Computed values

When an Ag-on-As substitution in alpha-As2Se3 (on the 4e site with 3 Se neighbours at a mean 2.42 Å) is calculated with r²SCAN+rVV10, the distance between Ag and its nearest neighbor Se in the +2 charge state is 2.62 Å, the silver displacement from the lattice site in the +2 charge state is 2.05 Å, the distance between Ag and its nearest neighbor Se in the 0 charge state is 2.63 Å, the silver displacement from the lattice site in the 0 charge state is 1.08 Å, the distance between Ag and its nearest neighbor Se in the -1 charge state is 2.56 Å and the silver displacement from the lattice site in the -1 charge state is 0.17 Å.